vdW-DF-cx gives AlGa2Sb3 in Imm2, #44 (uniaxial [100] strain of +3%) a lowest optical phonon frequency at Γ (imaginary shown as negative) of 52.27 cm-1.
PBEsol gives ZnHgTe2 in P-4m2, #115 (remark: doubtful: the gap is so narrow that the bands may be crossed or inverted) a theoretical band gap of 0.1 eV.